{"formula": "tin carbide", "sg": "#186", "case": "+3% biaxial strain in the (0001) plane", "xc": "r²SCAN", "ε_⊥ (normal to the (0001) plane) [%]": -0.968}
{"formula": "Mg17Ho2Co4", "sg": "I-42m", "xc": "GGA-PBE", "unit-cell edge length a [Å]": 9.861, "c [Å]": 9.846}